First-principles data

Crystal; System; Method; Remark; k_B T² d ln k_des/dT for the gaseous product at 250 °C [eV]; lg(k_des/s⁻¹) for gaseous product desorption, T = 250 °C
amorphous WO₃ slab with a surface OH density of 4.1 per nm², modeling the native oxide on tungsten; "reaction Ru(tmm)(CO)3 → Ru(tmm)(CO)2* + CO (Ru(tmm)(CO)3 = tricarbonyl(trimethylenemethane)ruthenium) at a full inhibitor layer of 3-hexyne (bound by hexyne + H* → C6H11*; 2.7 per nm²), supercell area 1.46 nm², p_gas = 10 Pa"; transition-state theory on optB88-vdW//r2SCAN+rVV10; "not checked against measurements; one patch of a glass that a learned potential made; with estimated vibrations"; 0.14; 12.7